Simulation summary

intermetallic Mg3Hf2 (R-3m) by DFT-HSE06 → calculated band gap E_g 0.00 eV
Rb2K2CdP2 (R-3m), (11-20) surface, 11.6 Å film by r²SCAN+D3(BJ) → calculated band gap E_g 0.81 eV
intermetallic RhPt2Al3, (110) slab, approx. thickness 8 Å, Cu instead of the outermost Al by DFT-HSE06 → calculated band gap E_g 0.00 eV
intermetallic Zn2Ga3AlIn2 (C2/m) by DFT-HSE06 → calculated band gap E_g 0.00 eV
lithium thallium zinc selenide (LiTlZnSe2) (C2/m), (0 1 0) slab, slab thickness = 8.3 Å by HSE12+SOC → calculated band gap E_g 2.80 eV
magnesium lead tin selenide (MgPbSnSe3) (P3m1), (11-20) slab, slab thickness = 8.3 Å by DFT-HSE06 → calculated band gap E_g 1.95 eV
Li2BaMg2Si2 (R-3m), (10-10) surface, 6.5 Å film by DFT-HSE06 → calculated band gap E_g 0.00 eV
calcium zinc aluminum silicide (CaZn2AlSi) (I-4m2), (1 0 0) slab, slab thickness = 10.0 Å by DFT-HSE06 → calculated band gap E_g 0.00 eV
(0 1 0) In3PSb2 surface (Cm), slab thickness = 13.4 Å by DFT-HSE06 → calculated band gap E_g 1.10 eV
(11-20) Y2NO surface (R-3m), slab thickness = 10.2 Å by HISS → calculated band gap E_g 0.00 eV
In2Bi2Te3S3 (Pm) by r²SCAN50 → calculated band gap E_g 2.60 eV
TiGe (Cmcm), (001) surface, 16.5 Å film by r²SCAN+SOC → calculated band gap E_g 0.00 eV